Computed values

crystal	symmetry	theory	remark	volume [Å³/atom]
FeTlRb2O4	I-4	DFT-r2SCAN	not the ground state	18.5
Ti2ZrHfN4	R-3m	DFT-r2SCAN	-	10.7